First-principles data

Formula; Space group; Case; Functional; Remark; Result
In₂Al₅Sb₇; I-4m2; neutral Cuᵢ defect, 28-atom cell; HSE06; -; calculated electronic gap between occupied and empty levels 0.000 eV
Nb2C; P-3m1; (10-10) surface, 10.8 Å film; LDA; doubtful: it includes the strain energy of another functional's geometry; γ_surf 3.40 J/m2
Pt3Ni5; Cmmm; -; r²SCAN; -; "electronic density of states near the Fermi level (within about 0.4 eV) 1.100 states/eV per atom; spin polarisation near the Fermi level -66.67 %; maximum site-projected spin moment 0.931 Bohr magnetons"
RuIrO₄(100) surface; I4₁md; 9.5 Å film; HSE06; doubtful: it includes the strain energy of another functional's geometry; γ_surf 1.64 J/m2